{"compound": "SiO on Si-terminated NbSi2(10-12)", "method": "r2SCAN+rVV10//rev-vdW-DF2", "remark": "the same calculation in rev-vdW-DF2 missed its lab check", "binding energy to the surface (negative if bound) [eV]": -3.02, "formation energy relative to H2O(g), SiH4(g) and H2(g) [eV]": -1.27}
{"compound": "RhF5 adsorbate on Si-terminated RhSi(011) with the MnP structure (lattice axes b < a < c)", "method": "rev-vdW-DF2", "remark": "this method missed its lab check", "binding energy to the surface (negative if bound) [eV]": -6.74, "ΔEf (vs. Rh(s), HF(g), H2(g)) [eV]": -0.15}
{"compound": "cyclo-CH(SiCl3)CHCHCHCH_ads at the Ni/Si-terminated NiSi(111) surface", "method": "RPBE//rev-vdW-DF2", "remark": "the same calculation in rev-vdW-DF2 missed its lab check", "binding energy to the surface (negative if bound) [eV]": -0.55, "ΔEf [HCl(g)/SiH4(g)/CH4(g)/H2(g) reference] [eV]": 3.96}
{"compound": "atomic H adsorbed on Pt(111), with a quarter layer of O in fcc hollows (2×2)", "system": "coverage 0.94 per nm²", "method": "vdW-DF2", "remark": "not checked against measurements", "ΔE_ads (negative means binding) [eV]": -2.59, "energy of adsorption from half an isolated H2 molecule [eV]": -0.14}
{"compound": "HMe-amd adsorbed on Al/Co-terminated CoAl(110)", "system": "HMe-amd: N,N'-dimethylacetamidine", "method": "RPBE//rev-vdW-DF2", "remark": "the same calculation in rev-vdW-DF2 missed its lab check", "binding energy to the surface (negative if bound) [eV]": -0.22, "formation energy relative to CH4(g), NH3(g) and H2(g) [eV]": 5.10}
{"compound": "CH3C(CH2)CH3 on Si-terminated TaSi2(10-12)", "method": "rev-vdW-DF2", "remark": "this method missed its lab check", "binding energy to the surface (negative if bound) [eV]": -0.93, "energy of formation from CH4(g) and H2(g) [eV]": 2.36}
{"compound": "Al(N(CH3)2)2(acac) adsorbed on Al-terminated RuAl(100)", "system": "acac: acetylacetonate", "method": "optB88-vdW//rev-vdW-DF2", "remark": "the same calculation in rev-vdW-DF2 missed its lab check", "binding energy to the surface (negative if bound) [eV]": -3.61, "formation energy relative to Al(s), CH4(g), H2O(g), NH3(g) and H2(g) [eV]": 2.71}
{"compound": "trisilylamine adsorbed on β-Si3N4(0001) with 6.0 F and 6.0 NH per nm²", "system": "coverage 0.67 per nm², intact", "method": "ωB97M-V//r2SCAN+rVV10", "remark": "not checked against measurements", "ΔE_ads (negative means binding) [eV]": -0.59}
{"compound": "Mo(110) with adsorbed BHBr2", "method": "RPBE//rev-vdW-DF2", "remark": "the same calculation in rev-vdW-DF2 missed its lab check; some starts fell apart, so it may be short-lived", "binding energy to the surface (negative if bound) [eV]": -1.74, "formation energy relative to HBr(g), BH3(g) and H2(g) [eV]": -3.17}
{"compound": "MoF6 adsorbed on Si-terminated tetragonal MoSi2(112) precovered with 7.3 H per nm²", "system": "1.24 nm² cell", "method": "r2SCAN+rVV10//rev-vdW-DF2", "remark": "the same calculation in rev-vdW-DF2 missed its lab check on clean surfaces; the surface itself rearranges; the layer rearranges into a higher form than its reference, and a lower one may exist; a ligand has nearly left the adsorbed molecule", "binding energy to the surface (negative if bound) [eV]": -2.41, "adsorption energy relative to that on the clean surface (positive = destabilized) [eV]": 0.75}
{"compound": "Mo(CO)6 adsorbate on a clean CoSi2(111) substrate ending in a Si/Co/Si trilayer", "system": "coverage 0.91 per nm², intact", "method": "r2SCAN+rVV10", "remark": "not checked against measurements; at best metastable, as a reacted form is lower in r2SCAN+rVV10", "ΔE_ads (negative means binding) [eV]": -0.65}
{"compound": "HCl-adsorbed fluorinated α-Al2O3(1-102) slab with 8.2 terminal and 8.2 bridging F per nm²", "system": "coverage 0.82 per nm², intact", "method": "ωB97M-V//r2SCAN+rVV10", "remark": "not checked against measurements; the surface is metastable, as it has a lower form", "ΔE_ads (negative means binding) [eV]": -0.25}